First-principles data

Formula; Space group; System; Theory; Result
In2Te; Cmcm, orthorhombic; (100) facet, slab thickness = 6.5 Å; HSE06; work function 4.27 eV
B4AlSb2PAs2; Imm2, orthorhombic; -; r2SCAN; "ρ 4.901 g/cm³; mean distance to the closest neighbouring atom 2.127 Å; length of lattice vector a 3.614 Å; lattice parameter b 17.98 Å; lattice parameter c 5.157 Å; mean bond length at the P site for 2-fold coordination 2.013 Å"